DFT results

C on O's site next to Sc on Hf's site in HfZrO4 (Pc) (polar orthorhombic phase, Hf and Zr in alternate (001) planes, charge -1, on the O site with 2 Hf at 2.04 to 2.13 Å and 1 Zr at 2.17 Å) was studied in r2SCAN meta-GGA (remark: such values missed their lab check, which had only other elements), where its initial-state Zr 3d binding-energy shift from the perfect crystal (one atom 2.6 Å from the defect's centre) equals -0.71 eV, its initial-state Hf 4f binding-energy shift from the perfect crystal (one atom 3.0 Å from the defect's centre) equals -0.51 eV, its initial-state Zr 3d binding-energy shift from the perfect crystal (one atom 3.1 Å from the defect's centre) equals -0.41 eV and its initial-state Hf 4f binding-energy shift from the perfect crystal (one atom 4.8 Å from the defect's centre) equals -0.29 eV.